Calculated properties

Crystal	Symmetry	Case	Functional	Remark	Result
In2Na2GeSe6	Cc, No. 9	point defect Al_Ge, site fraction 1/4	HSE06	doubtful: it includes the strain energy of another functional's geometry	substitution energy E_sub -0.3 eV
PtRu4	P63/mmc, No. 194	point defect Pd_Pt, Pd doping level: 12.5%	r²SCAN	-	lattice parameter along the a axis 2.715 Å; c lattice constant 21.69 Å; mean dopant–neighbour distance over the 12 closest atoms 2.741 Å; ΔV/V (per-atom volumes) -0.100 %